DFT results

* monoclinic IrP3O9 in No. 9: HSE06 theoretical VBM–CBM gap 4.32 eV
* monoclinic C11H20Cl2GeN2 in No. 9: r²SCAN+rVV10 shifted to the HSE06 gap RI at 589 nm (25° from the c axis) 1.67, index of refraction for b-polarized light (589 nm) 1.76, RI at 589 nm (vibration direction 41° from a) 1.77